Computed values

PBEsol ΔSCF on r2SCAN+rVV10 geometries gives a surface Ti atom (bonded to 5 O, and to N of the adsorbate; 0.7 Å below the adsorbate-free surface's top heavy atom) beside the adsorbed product of the step Hf(NMe2)3* → Hf(NMe2)2* + NMe2* (earlier: Hf(NMe2)4 dissociates at its bond to NMe2) on clean (101)-oriented anatase-type TiO2 surface (coverage 0.86 per nm²) (remark: its lab check passed, but had no case like this; its calibration, in a metal, may not carry over; the product may have lower forms; less sure, as electrons probably drifted into a level that the hole pulls down; less sure for a transition metal in a compound) an E_B(Ti 2p3/2) (adsorbate-free surface E_vac = 0, calibrated to one experimental line) of 462.52 eV.